{"formula": "beta-gallium oxide", "sg": "C2/m", "case": "Mg at the Ga position (Mg_{Ga}), ground-state structure at each charge state q", "xc": "HSE06", "remark": "not checked against measurements", "change in formation energy at a hydrostatic volume change of -1.5% (charge -1, Fermi level at the valence band top) [meV]": 52, "change in formation energy at a hydrostatic volume change of +1.5% (charge -1, Fermi level at the valence band top) [meV]": -55, "change in formation energy at -2% biaxial strain in the (001) plane (charge -1, Fermi level at the valence band top) [meV]": 92, "change in formation energy at +2% biaxial strain in the (001) plane (charge -1, Fermi level at the valence band top) [meV]": -219, "change in formation energy at -1% strain under uniaxial stress along [100] (charge -1, Fermi level at the valence band top) [meV]": 14, "change in formation energy at +1% strain under uniaxial stress along [100] (charge -1, Fermi level at the valence band top) [meV]": -17}